Compound; System; Functional; Remark; Result
bare Co(0001) surface; "bis(ethylcyclopentadienyl)ruthenium adsorbed on a full inhibitor layer of butanal (bound by butanal → C4H7O* + ½ H2; 6.1 per nm²), less one molecule per cell,, A = 1.47 nm² per cell"; r2SCAN+rVV10; the reference layer relaxed to a lower form; "d(C_mol···H_inh), shortest 2.61 angstrom; precursor Ru height above the top non-hydrogen atom of the undisturbed layer 2.9 angstrom; q_Bader of the adsorbed molecule 0.01 e"
OH-terminated amorphous SiO2 (4.1 OH nm⁻²); "(2,4-dimethylpentadienyl)(ethylcyclopentadienyl)ruthenium adsorbed on a full inhibitor layer of (dimethylamino)trimethylsilane (bound by SiMe3(NMe2) + H* → SiC3H9* + C2H7N; 2.8 per nm²), A = 1.45 nm² per cell"; r2SCAN+rVV10; "one patch of a glass that a learned potential made; the slab has a lower form"; "d(C_mol···H_inh), shortest 2.58 angstrom; precursor Ru height above the top non-hydrogen atom of the undisturbed layer 1.8 angstrom; q_Bader of the adsorbed molecule 0.01 e"
bare Ru(0001) surface; "tricarbonyl(1,3-cyclohexadiene)ruthenium adsorbed on a full inhibitor layer of acetic acid (bound by AcOH → C2H3O2* + ½ H2; 7.6 per nm²), less one molecule per cell,, A = 1.57 nm² per cell"; r2SCAN+rVV10; -; "d(C_mol···H_inh), shortest 2.52 angstrom; precursor Ru height above the top non-hydrogen atom of the undisturbed layer 2.6 angstrom; q_Bader of the adsorbed molecule -0.01 e"
bare W(110); "(cyclopentadienyl)tris(dimethylamido)hafnium adsorbed on a full inhibitor layer of pyridine (bound by pyridine → C5H4N* + ½ H2; 4.7 per nm²), 1.48 nm² cell"; r2SCAN+rVV10; -; "d(C_mol···H_inh), shortest 2.51 angstrom; precursor Hf height above the top non-hydrogen atom of the undisturbed layer 3.7 angstrom; q_Bader of the adsorbed molecule 0.00 e"
bare TiN(100); "tricarbonyl(trimethylenemethane)ruthenium adsorbed on a full inhibitor layer of pyridine (bound by pyridine → C5H4N* + ½ H2; 4.5 per nm²), less one molecule per cell,, 1.78 nm² cell"; r2SCAN+rVV10; -; "d(C_mol···H_inh), shortest 2.68 angstrom; precursor Ru height above the top non-hydrogen atom of the undisturbed layer 2.9 angstrom; q_Bader of the adsorbed molecule -0.02 e"